Calculated properties

We ran r2SCAN+rVV10 on strontium cobalt germanide (SrCoGe$_3$) (#107) and found that its total magnetic moment per atom is 0.0 μ_B/atom.
When Li11Sr (I41/amd) is calculated with r2SCAN, the total magnetic moment per atom is 0.0 μ_B/atom.
When a (11-216)-oriented ordered W$_{0.25}$Mo$_{0.75}$Se$_2$ surface (#187) is calculated with the study of adsorption in HSE06 (starting from r2SCAN+rVV10's structures), the H adsorption energy (HSE06) is -0.83 eV.
When ordered Ba$_{1.5}$Ca$_{0.5}$Ge (#11) is calculated with r2SCAN+rVV10, the ΔH$_f$ is -0.7 eV atom⁻¹.
When delafossite cuprous ferrite (#166) is calculated with r2SCAN+U, the bulk modulus is 159 GPa. As measured, it has a bulk modulus of 156 GPa (delafossite, powder, 3rd-order Birch-Murnaghan fit, high-pressure XRD).
When Rb24La7GaSb16O48 (P-3m1) is calculated with r2SCAN, the density is 4.78 g cm⁻³, the signed distance to the hull of all other phases (positive above) is 22 meV per atom and the E$_{coh}$ is 4.42 eV atom⁻¹.
When the (110) surface of TiPtZn2 (F-43m) is calculated with RPBE, the RPBE-calculated hydrogen adsorption energy ΔE_H* is -0.34 eV, the RPBE E$_{ad}$(CO) is -1.397 eV and the ΔE(*H) − ΔE(*CO) (GGA-RPBE) is 1.06 eV.
We ran r2SCAN+rVV10 on a (100)-oriented La$_3$Si$_2$O surface (#65) and found that its vacuum work function is 2.6 eV.
We ran r2SCAN+rVV10 on CdAsP (#92) and found that its total magnetic moment per atom is 0.0 μ_B/atom.
We ran r2SCAN on sodium gold telluride (NaAuTe) (#194) and found that its modulus of rigidity is 11 GPa and its E is 31 GPa.
We ran r2SCAN+rVV10 on potassium sodium antimonide (KNa$_2$Sb) (#225) and found that its average volume per atom is 28 A^3/atom.
We ran HSE06 on Ba3Ir(CN)3 (P63/m) and found that its calculated smallest direct band-gap energy E$_g$,dir is 1.74 eV and its calculated E$_g$ (with SOC) is 1.15 eV.
We ran r2SCAN on the (105) surface of CeCu2Ge2 (I4/mmm) and found that its vacuum work function is 3.4 eV.
We ran r2SCAN+D4 on TiTe$_3$ (titanium tritelluride) (#11) and found that its density is 6.50 g cm⁻³, its signed distance to the hull of all other phases (positive above) is 45 meV per atom and its electronic DOS g(E$_F$) is 0.34 per eV per atom.
We ran r2SCAN on AgCdAsO$_4$ (#43) and found that its ΔH$_f$ is -1.2 eV atom⁻¹.
When yttrium indium sulfide (Y$_3$In$_5$S$_{12}$) (#11) is calculated with r2SCAN, the average volume per atom is 23 A^3/atom.
When Ag2Zn2F7 (Fd-3m) is calculated with r2SCAN (remark: the magnetic order is undecided), the total magnetic moment per atom is 0.1 μ_B/atom.
We ran r2SCAN+rVV10 on In2S (R-3m) and found that its modulus of rigidity is 15 GPa and its E is 40 GPa.
When silver zinc gallium selenide (AgZn$_2$GaSe$_4$) (#121) is calculated with HSE06, the valence band complexity factor N$_v$*K* from HSE06 is 1.1, the m$_h$* in the lightest direction (HSE06) is 0.64 m₀, the maximum effective mass of holes over all directions with the HSE06 hybrid functional is 0.78 m₀, the minimum vertical separation between the two highest valence bands near the VBM (HSE06) is 0.00 eV, the assured hole Fermi surface complexity factor (HSE06) is 1.1 and the assured HSE06 hole DOS effective mass is 0.77 m₀.
When Mg5Ta3N8 (R-3m) is calculated with r2SCAN, the modulus of rigidity is 157 GPa and the E is 378 GPa.
We ran r2SCAN on a (11-1)-oriented ordered BeCdGe$_2$As$_{0.125}$P$_{3.875}$ surface (#1) and found that its surface energy σ is 0.8 J m⁻².
When calcium vanadium molybdenum oxide (Ca$_{12}$V$_7$MoO$_{32}$) (#1) is calculated with r2SCAN (remark: the magnetic order is undecided), the total magnetic moment per atom is 0.0 μ_B/atom.
We ran r2SCAN, against HSE06's band edges on Zr on Ta's site in BiTaO4 (Pnna) and found that its donor depth below E$_c$ is 3.67 eV, its depth of the defect's deepest level from the nearer band edge is 0.78 eV and its E$_A$ − E$_V$ of the dopant is 0.78 eV.
When HoPdSn (P-62m) is calculated with r2SCAN, the ΔH$_f$ is -1.0 eV atom⁻¹.